Formula; Space group; Functional; Result
Li₄Be₃O₅; Imm2; r2SCAN meta-GGA; bulk modulus 142 GPa
HfTi3O5; P3; r2SCAN+U; "density 6.45 g/cm³; energy above competing phases 165 meV/atom; states at Fermi level 0.10 per eV per atom"
Cu₂MnFeIn₂O₈; P2₁/m; r2SCAN+U; volume 12 Å³ per atom
MgInN; P4/nmm; r2SCAN meta-GGA; "density 4.69 g/cm³; energy above competing phases 27 meV/atom; cohesive energy 3.47 eV/atom; states at Fermi level 0.12 per eV per atom"
CuNbO₃; C2/m; vdW-DF-cx; formation energy -2.0 eV per atom
La3Mn2N6; I4/mmm; r2SCAN meta-GGA; "largest atomic moment 2.20 μB; magnetisation 0.00 T; size of the spin polarisation at Fermi level 0.00 %; lead of parallel spins over the best other order -11 meV per magnetic atom"
ZnGa₂TiO₆; I2₁2₁2₁; r2SCAN meta-GGA; "density 5.38 g/cm³; energy above competing phases 49 meV/atom; cohesive energy 5.25 eV/atom"
YCoC; P42/mmc; r2SCAN meta-GGA; "shear modulus 67 GPa; Young's modulus 173 GPa"